DFT results

When Cr on Mo's site beside an adatom of H in free-standing monolayer 2H-MoS2 is calculated with r2SCAN+rVV10 (remark: not checked against measurements), the binding energy (positive if bound) for neutral defects is 0.85 eV.
When Mn_Mo+V_Te defect complex in free-standing 2H-MoTe2 single layer is calculated with rev-vdW-DF2 (remark: not checked against measurements), the binding energy (positive if bound) for neutral defects is 0.35 eV.
When vanadium on W's site beside an adatom of H in free-standing monolayer 2H-WSe2 is calculated with rev-vdW-DF2 (remark: the same atoms are lower as another defect; not checked against measurements), the binding energy (positive if bound) for neutral defects is 1.35 eV.
When Ti on W's site beside a vacancy of S in free-standing monolayer 2H-WS2 is calculated with rev-vdW-DF2 (remark: not checked against measurements), the binding energy (positive if bound) for neutral defects is 0.17 eV.